Formula  Case  Functional  Remark  Initial-state Ga 1s binding-energy shift (relative to its element's mean in the defect-free film) [eV]  Initial-state Ga 1s binding-energy shift (relative to the same atom without the defect) [eV]
am-InGaZnO4  Ga atom (bonded to 4 O; 2.88 Å from the defect) at interstitial H (charge +1; as a hydroxyl; nearest metals In at 2.3 Å, Ga at 2.4 Å, In at 2.5 Å, Ga at 2.6 Å and Ga at 2.9 Å)  DFT (r2SCAN)  not checked against measurements; a learned potential made the glass; without the cell's charged background, about 0.2 eV higher per unit of positive charge; with the core hole its sign may differ  -0.05  0.12